the reaction Ru(CO)4* → Ru(CO)3* + CO* on Ru(0001) precovered with 7.9 NH per nm², 1.02 nm² cell by harmonic transition-state theory on RPBE//rev-vdW-DF2 (remark: the layer rearranges into a higher form than its reference, and a lower one may exist; may be too fast, as any rise to the separated fragments isn't counted) => log10 of the reaction probability per collision from the gas (300 °C, if the layer doesn't block it) -0.7